[r²SCAN+rVV10] H-covered Ru(0001) (θ = 1 ML, fcc sites), N atom (in C8H23N2Si; bonded to H, 2 C and Si) of reacted SiH2(NEt2)2 (turned into C8H23N2Si (with H from the slab, on Ru)), surface coverage 0.63 nm⁻² (remark: other products may be lower): bond length N-H = 1.03 Å, bond length N-C = 1.50 Å, bond length N-Si = 1.96 Å, height above the adsorbate-free surface's top heavy atom = 3.2 Å
[r²SCAN+rVV10] HfO2(001) (monoclinic, fluorinated, bridging F: 7.6 nm⁻²), N atom (bonded to H and 2 Si) of intact adsorbed SiMe3(NHSiMe3), surface coverage 0.95 nm⁻² (remark: one of several forms of this termination; the surface is metastable, as it has a lower form): bond length N-H = 1.02 Å, bond length N-Si = 1.73 Å, height above the adsorbate-free surface's top heavy atom = 2.7 Å
[r²SCAN+rVV10] bare InP (110) substrate, N atom (bonded to H and 2 Si, and to In of the surface) of intact adsorbed SiMe3(NHSiMe3), surface coverage 0.68 nm⁻²: bond length N-H = 1.03 Å, bond length N-Si = 1.81 Å, bond length N-In (to the surface) = 2.50 Å, height above the adsorbate-free surface's top heavy atom = 1.7 Å
[r²SCAN+rVV10] bare GaAs (110) substrate, N atom (bonded to 2 H and N) of intact adsorbed N2H4, surface coverage 0.74 nm⁻²: bond length N-H = 1.02 Å, bond length N-N = 1.44 Å, height above the adsorbate-free surface's top heavy atom = 2.4 Å